First-principles data

[hybrid DFT (HSE06)] monoclinic zirconia, point defect C_O, charge +2, spin 1, on the O site with 3 Zr at a mean 2.09 Å, about C1 symmetry, nucleus: Zr with 6 O at 2.03 to 2.32 Å and 1 C at 2.44 Å, 2.44 Å from the atom with the most spin (remark: this charge is never the stable one; the ground state is unsure): ⁹¹Zr quadrupole coupling constant C_Q = -34.5 MHz, nuclear quadrupole coupling asymmetry η = 0.83, site spin magnetisation (Voronoi-cell integration) = 0.082 electrons, PAW-sphere s spin population of the atom = 0.012 electrons, N_p↑ − N_p↓ in the atom's PAW sphere = 0.005 electrons, N_d↑ − N_d↓ in the atom's PAW sphere = 0.045 electrons